Calculated properties

MgZrSe2 (P6_3/mmc, No. 194) was studied in r2SCAN meta-GGA, where its E_form equals -1.44 eV per atom.

Within r2SCAN meta-GGA, Hf4V2Ge5 (Ibam, No. 72) is found to have an E_form of -0.66 eV per atom.